[HSE06] AlCoGe in P4/nmm, tetragonal, -1% isotropic strain within the (110) plane (remark: without LO-TO splitting): highest phonon wavenumber at q = 0 (without LO–TO splitting) = 386 cm-1
[optPBE-vdW] GeTi₃ in Pm3̄m, cubic (remark: without LO-TO splitting): highest phonon wavenumber at q = 0 (without LO–TO splitting) = 232 cm-1